Calculations on Mg₂Al₂Te₄Se (space group P3̄m1) (+0.5% strain applied along the [11̄00] axis) with HSE06+D3 yield a calculated band gap of 1.53 eV.

With evGW@r²SCAN, we obtain for CdHgS2 (space group Pmc21) a calculated band gap of 1.08 eV.

Calculations on Au (space group Fm-3m) (-3% uniaxial strain along [001]) with HISS yield a calculated band gap of 0.00 eV. In experiments on unstrained Au (Fm-3m), the band gap is 0 eV (a metal, no gap).

Calculations on AlYGaSn (space group Pmmm) with HSE06 yield a calculated band gap of 0.00 eV.

With HSE06, we obtain for HfAu5Al4 (space group P4/mmm) (on the lattice of HfIr5Al4) a calculated band gap of 0.00 eV.

With DD-r²SCANH, we obtain for Y₂SSe₂ (space group Immm) (ε_biax = +3% in the (100) plane) a calculated band gap of 2.32 eV.

Calculations on SnGe₂Si₅ (space group P4̄2m) (+2% strain applied along the [001] axis) with r²SCAN0 yield a calculated band gap of 1.45 eV.

Calculations on Ni2GaGe (space group P63/mmc) with HISS yield a calculated band gap of 0.00 eV.